We ran r2SCAN+rVV10 on the etch step (*N)3SiF + H2O(g) → (*N)2SiF(OH) + *NH (H2O breaking the Si-N back bond) on amorphous Si3N4 with 4.3 NH2 and 4.3 NH per nm² (at a site where one Si atom starts bonded to F at 1.59, N at 1.73, N at 1.76, N at 1.78 Å, 1.16 nm² cell) (remark: not checked against measurements; one patch of a glass that a learned potential made; one site of one small amorphous model; the surface is metastable, as it has a lower form) and found that its E_ads of the reactant prior to reaction (more negative = stronger binding) is -0.64 eV. We ran transition-state theory on rev-vdW-DF2//r2SCAN+rVV10 on the reaction Ru(dmbd)(CO)3 → C9H9O3Ru* + H* (by C-H scission; Ru(dmbd)(CO)3 = tricarbonyl(2,3-dimethylbutadiene)ruthenium) at a full inhibitor layer of acetic acid (bound by AcOH → C2H3O2* + ½ H2; 7.6 per nm²) on bare ruthenium(0001) (1.57 nm² cell, gas at 10 Pa) (remark: not checked against measurements; from a constrained structure, not a true saddle; the inhibitors move aside, over an unknown barrier; with estimated vibrations) and found that its base-10 logarithm of the unimolecular rate constant from the adsorbed state in s⁻¹ at 250 °C is -39.5. When tetragonal (P42/nmc) ZrO2 with Ti on 12.5% of the cation sites (clamped to the polar phase's (001) plane at +2% biaxial strain, in its own lowest orientation, one quasi-random Zr28Ti4O64 cell) is calculated with GGA-PBEsol (remark: not checked against measurements; the tetragonal cell is distorted, and is tetragonal only on average), the direction-averaged optical permittivity is 5.58. When regular network Hf-O bond near the interface of a-InGa₃Zn₂O₈ with an a-HfO₂ overlayer (3.0 Å into the amorphous HfO2 from interface 1, total charge 0, reaction: Hf-O + H2O → Hf-OH + H-O) is calculated with r2SCAN+rVV10 (remark: one path at one site in one model; may include a change elsewhere in the stack; the reactants have a lower arrangement; not checked against measurements), the E_IS relative to neutral site + H₂O(g) is -0.19 eV. We ran RPBE on O at the coincidence interface of Mo(110) with Ti-terminated TiN(111) (one solute atom per 0.98 nm², matched at 14:13 surface cells, rotated by 0.8°, TiN strained by 0.2% and -2.7%) (remark: not checked against measurements; an idealized interface, with no sites tried inside the TiN) and found that its E_seg at the most stable segregation site, relative to an interstitial site in bulk Mo (negative if bound) is -3.02 eV. When the aqueous cleavage of the B-O bond of [B(OH)F2-OSiH3]⁻ (a cluster model of borosilicate glass) by water (3 further explicit waters, in pure water, dissociative path) is calculated with LC-ωPBE-D3(BJ)/SMD//B3LYP-D4 (remark: this method missed its lab check; no saddle was found, so a constrained structure stands in for it; in ωB97M-V/SMD it lies below a neighboring minimum, so is no barrier from that side), the Gibbs free energy of TS2 (B–O bond formation) relative to the separated reactants at 25 °C is 94.4 kJ mol⁻¹. When an isolated pair of neutral K and Cr atoms (lowest electronic state found, the interaction energy over the bare nuclei's repulsion) is calculated with scalar-relativistic r2SCAN (remark: not checked against measurements), the interatomic screening function at 1.1 Å separation is 0.00849, the interatomic screening function at 1.2 Å separation is 0.00628, the interatomic screening function at 1.3 Å separation is 0.00464, the interatomic screening function at 1.4 Å separation is 0.00344, the interatomic screening function at 1.5 Å separation is 0.00250 and the interatomic screening function at 1.6 Å separation is 0.00183. We ran DD-PBE0 on Cl on O's site in amorphous In-Ga-Zn oxide (In:Ga:Zn = 2:1:1) (remark: a learned potential made the glass; not checked against measurements; some of its traps are shallow in r2SCAN, and may ionise in a larger cell) and found that its transition energy E(+1/-1), standard deviation over sites is 0.36 eV.